When trigonal Mo3 S5 Se3 V1 (P3m1, #156) is calculated with rVV10, the density of states within about 0.4 eV of the Fermi level is 0.150 states/eV per atom, the spin polarisation near the Fermi level is -30.58 % and the largest spin moment on one atom is 0.751 μB.
When a neutral native Ga interstitial (Gaᵢ) in triclinic Au8 Ga2 Mg1 (P1̄, #2) (supercell size: 33 atoms) is calculated with PBEsol, the density of states within about 0.4 eV of the Fermi level is 0.277 states/eV per atom.
We ran r2SCAN+rVV10 on a neutral Ta vacancy (V_Ta) in cubic B1 Ru3 Ta1 (Pm3̄m, #221) (supercell size: 35 atoms) and found that its density of states within about 0.4 eV of the Fermi level is 0.471 states/eV per atom.
We ran PBEsol on Zr substituting for Ta (next to 3 Nb and 5 W) in Ta3NbW8 (P3m1) (1 in 12) and found that its density of states within about 0.4 eV of the Fermi level is 0.510 states/eV per atom.
When Pt substituting for Ni in CaNi4Sn2 (I4/mcm) (1 in 16) is calculated with r2SCAN+rVV10, the density of states within about 0.4 eV of the Fermi level is 0.630 states/eV per atom.
When Mg2Pt5AsP (P4mm) is calculated with HSE06, the density of states within about 0.4 eV of the Fermi level is 0.201 states/eV per atom.
We ran HSE06 on a neutral Nb vacancy in Nb2CuSn (P4/mmm) (32-atom cell) and found that its density of states within about 0.4 eV of the Fermi level is 0.380 states/eV per atom.
We ran M11-L on an As-on-Si substitution (As_Si) (site 2 of 3) in tetragonal Pd3 Si4 Sr2 Zn1 (P4̄m2, #115) (25% As substitution) and found that its density of states within about 0.4 eV of the Fermi level is 0.425 states/eV per atom.
We ran PBEsol on a neutral Pd-on-Te antisite (site 1 of 2) in SrPdTe (P-6m2) (36-atom cell) and found that its density of states within about 0.4 eV of the Fermi level is 0.148 states/eV per atom.
We ran WC on a neutral O interstitial (Oᵢ) in tetragonal Al1 Au3 Ca2 Ga4 (P4̄m2, #115) (supercell size: 30 atoms) and found that its density of states within about 0.4 eV of the Fermi level is 0.397 states/eV per atom.
When monoclinic Sc6 Se5 Sn1 (C2/m, #12) is calculated with BEEF-vdW, the density of states within about 0.4 eV of the Fermi level is 0.595 states/eV per atom.
We ran LDA on rhombohedral Ga3 Ge1 Ni4 (R3, #146) and found that its density of states within about 0.4 eV of the Fermi level is 0.290 states/eV per atom.
We ran r2SCAN+rVV10 on neutral antisite Ni on the Sb sublattice (Ni_Sb) in orthorhombic Ni1 O2 Sb1 (C222₁, #20) (supercell size: 32 atoms) and found that its density of states within about 0.4 eV of the Fermi level is 0.123 states/eV per atom, its spin polarisation near the Fermi level is -87.48 %, its net spin moment of the cell is 11.02 μB and its largest spin moment on one atom is 1.504 μB.
We ran r2SCAN-L on monoclinic Ge4 Mg7 Pb1 (Cm, #8) (distant pair) and found that its density of states within about 0.4 eV of the Fermi level is 0.240 states/eV per atom.
We ran LDA+SOC on an Ag-on-Fe substitution (Ag_Fe) in full-Heusler Co₂FeAl (1 out of 8) and found that its density of states within about 0.4 eV of the Fermi level is 0.718 states/eV per atom, its net spin moment of the cell is 33.9 μB, its largest spin moment on one atom is 2.665 μB and its largest orbital moment on one atom, in size is 0.054 μB.
When a Bi-on-Se substitution (Bi_Se) in monoclinic Pd2 S3 Se1 (P2₁, #4) (1 out of 4) is calculated with HSE06, the density of states within about 0.4 eV of the Fermi level is 0.150 states/eV per atom.
When a Ga-on-Cr substitution (Ga_Cr) in C15 NbCr₂ (Fd3̄m, #227) (1 out of 16) is calculated with r2SCAN, the density of states within about 0.4 eV of the Fermi level is 0.883 states/eV per atom.
When a neutral C interstitial (Cᵢ) in hexagonal Mn7 P4 (P6̄m2, #187) (supercell size: 33 atoms) is calculated with LDA, the density of states within about 0.4 eV of the Fermi level is 0.751 states/eV per atom, the spin polarisation near the Fermi level is -7.23 %, the net spin moment of the cell is 37.39 μB and the largest spin moment on one atom is 3.639 μB.
When Zr substituting for Sc (site 1 of 3) in MgSc3Pt2 (Pmc21) (1 in 12) is calculated with r2SCAN+SOC, the density of states within about 0.4 eV of the Fermi level is 0.730 states/eV per atom.
We ran r2SCAN on orthorhombic Al6 Co2 Ni3 Rh1 (Amm2, #38) and found that its density of states within about 0.4 eV of the Fermi level is 0.478 states/eV per atom.
When a neutral Sb vacancy (5-fold site) in LaIrRhSb2 (P4/nmm) (30-atom cell) is calculated with HSE06, the density of states within about 0.4 eV of the Fermi level is 0.504 states/eV per atom.
We ran r2SCAN on a Ta substitutional (Ta_Fe) in bcc iron (1 out of 32) and found that its density of states within about 0.4 eV of the Fermi level is 0.747 states/eV per atom, its spin polarisation near the Fermi level is -57.79 %, its net spin moment of the cell is 78.56 μB and its largest spin moment on one atom is 2.709 μB.
We ran r2SCAN on monoclinic Ge3 Sn1 (C2, #5) and found that its density of states within about 0.4 eV of the Fermi level is 0.033 states/eV per atom.
When Fe substituting for V in B2 VRu (Pm-3m) (12.5% Fe) is calculated with PBEsol, the density of states within about 0.4 eV of the Fermi level is 1.363 states/eV per atom, the spin polarisation near the Fermi level is -9.19 %, the net spin moment of the cell is 3.717 μB and the largest spin moment on one atom is 2.944 μB.
We ran HSE06 on tetragonal Lu1 Ni2 Ru4 Y5 (I4/mmm, #139) and found that its density of states within about 0.4 eV of the Fermi level is 0.367 states/eV per atom and its energy of mixing from Y3Ru2Ni and Lu3Ru2Ni in the P4/mmm structure is 0.543 meV/atom.
When neutral antisite W on the Mo sublattice (W_Mo) (next to 8 Mo) in tetragonal Mo8 W1 (I4/mmm, #139) (supercell size: 27 atoms) is calculated with r2SCAN+SOC, the density of states within about 0.4 eV of the Fermi level is 0.569 states/eV per atom.
When an As-on-Sb substitution (As_Sb) in rhombohedral Al2 In2 P3 Sb1 (R3m, #160) (1 out of 4) is calculated with PBEsol, the density of states within about 0.4 eV of the Fermi level is 0.071 states/eV per atom.
We ran r2SCAN+SOC on a neutral Ge vacancy (V_Ge) (next to 1 Mo, 5 Si and 4 W) in tetragonal Ge4 Mo1 Si4 W3 (P4mm, #99) (supercell size: 48 atoms) and found that its density of states within about 0.4 eV of the Fermi level is 0.253 states/eV per atom.
We ran PBEsol on TiPtIn (P-62m) and found that its density of states within about 0.4 eV of the Fermi level is 0.662 states/eV per atom, its spin polarisation near the Fermi level is 7.93 %, its highest zone-centre vibration of the computed cell is 236.3 cm⁻¹ and its largest spin moment on one atom is 0.270 μB.
We ran r2SCAN on a C-on-O substitution (C_O) in tetragonal iridium oxide (P4₂/mnm, #136) (12.5% C substitution) and found that its density of states within about 0.4 eV of the Fermi level is 0.428 states/eV per atom.
We ran r2SCAN+rVV10 on neutral antisite Al on the Ru sublattice (Al_Ru) in tetragonal Al2 Mo5 Ru1 (P4̄m2, #115) (supercell size: 32 atoms) and found that its density of states within about 0.4 eV of the Fermi level is 0.513 states/eV per atom.
We ran BLYP on Z-phase NbCrN and found that its density of states within about 0.4 eV of the Fermi level is 0.403 states/eV per atom.